Formula	Space group	Method	Remark	Result
Pb<sub>2</sub>Ge<sub>3</sub> (lead germanide)	Imma, orthorhombic	PBEsol	without LO-TO splitting	highest-frequency Γ mode without LO–TO splitting 228 cm⁻¹
HfMo<sub>3</sub>Zr<sub>2</sub>C<sub>2</sub>N<sub>4</sub>	Amm2, orthorhombic	PBEsol	doubtful: the cell and its end members may not have kept one structure	alloy formation enthalpy from the I4/mmm parent compounds Hf<sub>2</sub>ZrCN<sub>2</sub> and Mo<sub>2</sub>ZrCN<sub>2</sub> -4.392 meV per atom